DFT results

With r2SCAN, we obtain for the (10-10) face of InPdLa (P-62m, no. 189) (film 19.7 angstroms in thickness) a specific surface energy of 1.12 J/m2.